DFT results

[WC] NaLiClBr [Pmm2] (remark: doubtful: it includes the strain energy of another functional's geometry): enthalpy of mixing ΔH_mix from the P-4m2 end members Li2ClBr and Na2ClBr = 10.26 meV/atom
[WC] NaLi5Cl3Br3 [P1, triclinic] (remark: doubtful: it includes the strain energy of another functional's geometry): enthalpy of mixing ΔH_mix from the P-4m2 end members Li2ClBr and Na2ClBr = 4.418 meV/atom